With r2SCAN, we obtain for UTlF6 (space group #148) a heat of formation of -3.44 eV atom⁻¹.